Simulation summary

With r²SCAN+U, we obtain for Mn3Ga2O8 (space group C2/m, no. 12) a vibrational free energy (50 K) of 74 meV/atom, a vibrational free energy (100 K) of 73 meV/atom, a vibrational free energy (200 K) of 66 meV/atom, a vibrational free energy (298 K) of 53 meV/atom, a vibrational free energy (600 K) of -23 meV/atom and a vibrational free energy (1000 K) of -177 meV/atom.
Calculations on Nb5N6 (space group P63/mcm, no. 193) with r2SCAN meta-GGA (remark: without LO-TO splitting) yield a top optical phonon of 666 cm-1.
With r²SCAN + spin-orbit coupling, we obtain for holes in Ag2CdSnS4 (space group I-42m) (remark: The undoped crystal's own electrons and holes change the coefficient by 10 μV/K or more up to 10¹⁸ per cm³ at 600 K and up to 10¹⁹ at 900 K, and the second set's often at heavier doping and lower temperature too. Those values, of which some even have their sign reversed, hang on the gap, and on giving electrons and holes the same relaxation time. r2SCAN usually makes a gap too narrow. HSE06 gives these bands a gap of 1.31 eV) a Seebeck coefficient at 600 K (doping 1e+18 per cm³) of 648 μV/K, a Seebeck coefficient at 600 K (doping 1e+19 per cm³) of 479 μV/K, a Seebeck coefficient at 600 K (doping 1e+20 per cm³) of 288 μV/K and a Seebeck coefficient at 600 K (doping 1e+21 per cm³) of 136 μV/K.
Calculations on InSbTe2 (space group R3m, no. 160) with r²SCAN+rVV10 (remark: without LO-TO splitting) yield a top optical phonon of 148 cm-1.
With r2SCAN meta-GGA, we obtain for gadolinium thiophosphate (space group I41/acd, no. 142) (at 300 K) a lattice thermal conductivity of 1.8 W/(m K), an isotopically pure lattice thermal conductivity of 1.8 W/(m K), a lattice thermal conductivity in 100 nm grains of 1.1 W/(m K), a lattice thermal diffusivity of 1.2 mm²/s, an isochoric heat capacity of 1.53 MJ/(m³ K) and a heat capacity weighted anharmonic linewidth percent of frequency of 2.8.
With r2SCAN meta-GGA, we obtain for Mg3HgO4 (space group Cmmm, no. 65) a mean phonon frequency (Mg) of 292 cm-1, a mean phonon frequency (Hg) of 101 cm-1 and a mean phonon frequency (O) of 370 cm-1.
With PBEsol on HSE06 bands + spin-orbit coupling, we obtain for holes in alpha-SnSe (space group Pnma) (remark: The mobility isn't shown to be converged with the carriers' mesh of wavevectors; Its two meshes differ by a factor of 1.5 or more, so the mobility and what follows from it may be far off) a drift mobility at 300 K of 150 cm²/(V s), a weighted mobility at 300 K of 150 cm²/(V s), a diffusion coefficient at 300 K of 3.9 cm²/s, a momentum relaxation time at 300 K of 29 fs, a conductivity mass at 300 K of 0.33 m_e and a density of states mass of all valleys at 300 K of 0.99 m_e.
Calculations on Ba2CuHgO4 (space group P4/mmm) (at 300 K) with r2SCAN meta-GGA yield a lattice thermal conductivity within one 100 nm grain (a) of 3.0 W/(m K), a lattice thermal conductivity within one 100 nm grain (b) of 3.0 W/(m K) and a lattice thermal conductivity within one 100 nm grain (c) of 1.5 W/(m K).
With r²SCAN and r²SCAN+rVV10, we obtain for YInSe3 (space group P3m1, no. 156) an electronic permittivity of 6.90, an ionic permittivity of 5.08, a refractive index of 2.63, a birefringence of 0.004, a reflectance below the gap of 0.201 and an electronic polarisability of 22.7 Å³ per formula unit.
Calculations on MnTi2GeO6 (space group R3, no. 146) with r²SCAN+U yield a volume of 11.7 Å³/atom.
With r²SCAN+rVV10, we obtain for ABBF (space group R3, no. 146) a rms displacement at 298 K (N, c) of 0.144 Å, a rms displacement at 298 K (N, perpendicular to c) of 0.125 Å, a rms displacement at 298 K (H, c) of 0.228 Å, a rms displacement at 298 K (H, perpendicular to c) of 0.215 Å, a rms displacement at 298 K (Be, c) of 0.121 Å and a rms displacement at 298 K (Be, perpendicular to c) of 0.075 Å.
With HSE06 + spin-orbit coupling, we obtain for electron transport in Ag3P11 (space group Cm, no. 8) a Seebeck coefficient at 600 K (doping 1e+18 per cm³) of -650 μV/K, a Seebeck coefficient at 600 K (doping 1e+19 per cm³) of -452 μV/K, a Seebeck coefficient at 600 K (doping 1e+20 per cm³) of -258 μV/K and a Seebeck coefficient at 600 K (doping 1e+21 per cm³) of -87 μV/K.
With r²SCAN+U, we obtain for wolframite-type manganese molybdate (at 300 K) a frequency below which heat is carried in 100 nm grains (50%) of 97 cm-1 and a frequency below which heat is carried in 100 nm grains (90%) of 286 cm-1.
Calculations on C12H16K2N12O16Zn (space group C2/m, no. 12) with r²SCAN+rVV10 and r²SCAN yield an electron Frohlich coupling of 6.30 and a mean longitudinal polar phonon of 52 meV.
Calculations on Ag2Al2Te3Se (space group C2, no. 5) with r²SCAN+rVV10 and r²SCAN yield a strongest infrared line of 327 cm-1, a strongest infrared line's intensity of 560 km/mol, a total infrared intensity of 1818 km/mol and a highest polar longitudinal frequency of 354 cm-1.
Calculations on W7Mo (space group Im-3m, no. 229) with r2SCAN meta-GGA yield a rms displacement along one axis at 0 K (W) of 0.025 Å and a rms displacement along one axis at 0 K (Mo) of 0.029 Å.
Calculations on Sr2Cu3O5 (space group Cmmm, no. 65) with PBEsol+U yield a highest polar longitudinal frequency of 628 cm-1.
Calculations on BaTl2 (space group P63/mmc, no. 194) with r2SCAN meta-GGA yield a phonon-limited resistivity at 300 K of 39.0 μΩ cm.
With r²SCAN+rVV10, we obtain for Ba4PbCl10 (space group R-3m, no. 166) a mean on site force constant (Ba) of 73 N/m, a mean on site force constant (Pb) of 43 N/m and a mean on site force constant (Cl) of 46 N/m.
With r²SCAN+rVV10, we obtain for MgTe2F10 (space group Ibam) (remark: has imaginary modes) a most imaginary phonon frequency of -66 cm-1, a highest phonon frequency of 673 cm-1 and a highest longitudinal phonon frequency at gamma of 673 cm-1.
Calculations on TlTbS2 (space group R-3m, no. 166) with r²SCAN and r²SCAN+rVV10 yield an electronic permittivity of 6.69, an ionic permittivity of 15.2, a refractive index of 2.59, a birefringence of 0.104, a reflectance below the gap of 0.196 and an electronic polarisability of 16.2 Å³ per formula unit.
Calculations on Sr2CaMoO6 (space group P21/c, no. 14) with r2SCAN meta-GGA yield a percent change of axes for 1 percent of volume (a) of 0.30, a percent change of axes for 1 percent of volume (b) of 0.36 and a percent change of axes for 1 percent of volume (c) of 0.31.
Calculations on Na2HfSi2O7 (space group P-1, no. 2) with r2SCAN meta-GGA (remark: without LO-TO splitting) yield a top optical phonon of 1100 cm-1.
With r2SCAN meta-GGA, we obtain for Al2S3 (space group I41/amd) an electronic permittivity of 5.51, an ionic permittivity of 5.03, a refractive index of 2.35, a birefringence of 0.002, a reflectance below the gap of 0.162 and an electronic polarisability of 13.3 Å³ per formula unit.
With r²SCAN+rVV10, we obtain for Ba2BiInS5 (space group Cmc21, no. 36) a mean on site force constant (Ba) of 72 N/m, a mean on site force constant (Bi) of 113 N/m, a mean on site force constant (In) of 153 N/m and a mean on site force constant (S) of 90 N/m.
With r2SCAN meta-GGA, we obtain for EuCrO4 (space group I41/amd) (at 600 K) a median free path (heat carriers) of 19 nm, a median speed (heat carriers) of 2.9 km/s and a median lifetime (heat carriers) of 6.4 ps.
With r²SCAN+rVV10, we obtain for Cs2Mn3Te4 (space group Ibam) a mean on site force constant (Cs) of 25 N/m, a mean on site force constant (Mn) of 89 N/m and a mean on site force constant (Te) of 86 N/m.
Calculations on luzonite-type InGa3P4 (space group P-43m, no. 215) with r²SCAN + spin-orbit coupling yield a undoped carriers of each sign (900 K) of 2.7e+15 per cm³.
Calculations on electron transport in CaSb2O4 (space group C2/m, no. 12) with HSE06 + spin-orbit coupling yield a Seebeck coefficient at 300 K (doping 1e+18 per cm³) of -583 μV/K, a Seebeck coefficient at 300 K (doping 1e+19 per cm³) of -385 μV/K, a Seebeck coefficient at 300 K (doping 1e+20 per cm³) of -192 μV/K and a Seebeck coefficient at 300 K (doping 1e+21 per cm³) of -53 μV/K.
With r2SCAN meta-GGA, we obtain for EuHBr (space group P4/nmm) (at 300 K) a median speed (heat carriers along the worst direction) of 0.90 km/s and a median lifetime (heat carriers along the worst direction) of 7.5 ps.
With r²SCAN + spin-orbit coupling, we obtain for NiSiTe (space group Pca21) (remark: The undoped crystal's own electrons and holes change the coefficient by 10 μV/K or more up to 10²¹ per cm³ at 300 K, up to 10²¹ at 600 K and up to 10²¹ at 900 K, and the second set's often at heavier doping and lower temperature too. Those values hang on the overlap, and on giving electrons and holes the same relaxation time. r2SCAN can close a real gap. HSE06 gives these bands no gap) a undoped Seebeck coefficient with scattering by density of states (300 K) of -4 μV/K, a undoped Seebeck coefficient with scattering by density of states (600 K) of -7 μV/K and a undoped Seebeck coefficient with scattering by density of states (900 K) of -5 μV/K.
Calculations on FrSbBrF3 (space group P-1, no. 2) with r2SCAN meta-GGA yield an isochoric specific heat at 298 K of 0.283 J/(g K).